Calculated properties

Sr2SnSb2 [P4/mbm]
functional: r²SCAN+rVV10
400–700 nm absorption cross section per volume of a sphere in water in the small-particle limit: 14 μm²/μm³
700–1350 nm absorption cross section per volume of a sphere in water in the small-particle limit: 12 μm²/μm³

monoclinic NiSn(SO4)2 [C2/m, No. 12]
functional: r²SCAN+U
S 3p orbital occupancy per atom: 1.2
centroid of the occupied S 3p PDOS (E_VBM = 0): -6.81 eV
O 2p orbital occupancy per atom: 4.9
centroid of the occupied O 2p PDOS (E_VBM = 0): -3.62 eV

tetragonal SrIr2GaGe [P4/nmm, No. 129]
functional: r²SCAN
real part of the dielectric constant at a wavelength of 633 nm: -0.63
optical dielectric constant (imaginary part, 633 nm): 21

orthorhombic MgPd3O6 [Cmmm, No. 65]
functional: r²SCAN
hydrostatic pressure coefficient of the energy gap: 11.6 meV/GPa
computed band gap volume deformation potential: -2.25 eV
computed volume deformation potential of the minimum direct band gap: -2.14 eV
bulk modulus −V(∂P/∂V): 194 GPa

orthorhombic Ta6Mo5Sn [Immm, No. 71]
functional: r²SCAN
Ta 5d orbital occupancy per atom: 3.9
occupied Ta 5d band center relative to the Fermi level: -2.25 eV
Mo 4d orbital occupancy per atom: 5.3
occupied Mo 4d band center relative to the Fermi level: -2.11 eV
Sn 5s orbital occupancy per atom: 1.2
occupied Sn 5s band center relative to the Fermi level: -8.84 eV

trigonal CsMgInCl6 [P312, No. 149]
functional: r²SCAN+rVV10
computed minimum direct band gap: 4.57 eV

orthorhombic Ru5Zn2B4 [Pbam, No. 55]
functional: r²SCAN
unscreened intraband plasma energy: 3.08 eV
minimum Drude plasma frequency over polarization directions: 2.69 eV
lowest plasmon energy: 23.46 eV
solar-weighted absorptance of an optically thick sample: 49 %
fraction of daylight transmitted by a 10-nm-thick film: 21 %
spectral width of the indefinite-permittivity range: 0.00 eV

tetragonal Mn2Fe2NiIrGa2 [P-4m2, No. 115]
functional: r²SCAN
Mn 3d orbital occupancy per atom: 5.7
occupied Mn 3d band center relative to the Fermi level: -2.54 eV
Fe 3d orbital occupancy per atom: 6.8
occupied Fe 3d band center relative to the Fermi level: -2.09 eV
Ni 3d orbital occupancy per atom: 8.8
occupied Ni 3d band center relative to the Fermi level: -2.25 eV

monoclinic Ba6Si2I3Cl [C2/m, No. 12]
functional: r²SCAN+rVV10
cell volume per atom: 41.3 Å3/atom

hexagonal U2Ni12P7 [P-6, No. 174]
functional: r²SCAN
U 6d orbital occupancy per atom: 3.1
U 5f orbital occupancy per atom: 3.0
occupied U 5f band center relative to the Fermi level: -0.76 eV
Ni 3d orbital occupancy per atom: 8.8
occupied Ni 3d band center relative to the Fermi level: -2.44 eV
P 3p orbital occupancy per atom: 3.7

monoclinic K3Pr2SmO6 [C2/m, No. 12]
functional: HSE
remark: 4f levels left out
computed energy gap: 5.13 eV

MnRhZn6 [P-6m2]
functional: r²SCAN
Js: 0.38 T
spin polarization ratio at the Fermi level: 10 %

ZrNi4Sn [F-43m]
functional: r²SCAN
lightness in the CIE L*a*b* color space: 81
colour parameter a*: -1
CIELAB yellow-blue coordinate b*: -1
C* value in CIELAB color space: 2

hexagonal U2ScB6C3 [P6/mmm, No. 191]
functional: r²SCAN
average U Bader charge: 1.90 e
average Sc Bader charge: 1.59 e
average B Bader charge: 0.28 e
average C Bader charge: -2.35 e

trigonal NaCdAlCl6 [P312, No. 149]
functional: r²SCAN+rVV10
in-plane electron effective mass m*ab: 0.44 mₑ
electron effective mass along the c axis: 0.52 mₑ

monoclinic Rb2Ag2SrCl6 [C2/m, No. 12]
functional: r²SCAN+rVV10
electron band mass: 0.49 mₑ

monoclinic BaNdReN4 [P21/m, No. 11]
functional: r²SCAN
electron band mass: 1.20 mₑ

hexagonal Ti2CSb [P63/mmc, No. 194]
functional: r²SCAN
cell volume per atom: 14.9 Å3/atom

tetragonal RhIr3Ga4 [P4/mmm, No. 123]
functional: r²SCAN
total DOS at the Fermi energy calculated with SOC: 0.34 per eV per atom

orthorhombic MgNi2Ga5 [Immm, No. 71]
functional: r²SCAN
reflectance at a wavelength of 450 nm: 54 %
reflectance at a wavelength of 550 nm: 60 %
reflectance at a wavelength of 633 nm: 64 %
reflectance at a wavelength of 650 nm: 63 %

NiPd4Al5 [P4/mmm]
functional: r²SCAN
PDOS(EF) of nickel 3d orbitals per eV per atom of Ni: 0.47
PDOS(EF) of palladium 4d orbitals per eV per atom of Pd: 0.19
PDOS(EF) of aluminum 3p orbitals per eV per atom of Al: 0.27

Rb2ReF6 [P-3m1]
functional: r²SCAN
in-plane electron effective mass m*ab: 22 mₑ

monoclinic La4SnSb [C2/c, No. 15]
functional: r²SCAN
Sn 5p orbital occupancy per atom: 2.7
occupied Sn 5p band center relative to the Fermi level: -2.02 eV
Sb 5s orbital occupancy per atom: 1.5
occupied Sb 5s band center relative to the Fermi level: -9.33 eV
Sb 5p orbital occupancy per atom: 3.6
occupied Sb 5p band center relative to the Fermi level: -2.69 eV

tetragonal Mg4Pd3In8 [P-4m2, No. 115]
functional: r²SCAN
Im ε_inter at ħω = 3 eV: 5.8
Im ε_inter at ħω = 5 eV: 2.8